At the PBEsol level, the band of the Hf-O stretch of O bonded to Al and Hf (mixed with the Al-O stretch of O bonded to Al and Hf; one mode per cell) at the reacting site after the step Al-O-H* + HfCl4 → Al-O-HfCl3* + HCl (earlier: AlMe3 monomer binds at O-H and loses Me as CH4, then H2O replaces the grafted group's Me with OH, releasing CH4 (twice)) on hydroxylated (101) face of α-cristobalite SiO2 with 4.9 OH nm⁻² present as single silanols (1.6 nm² cell) (remark: the product may have lower forms) shows an average interatomic distance in the bonds that stretch of 1.874 Å.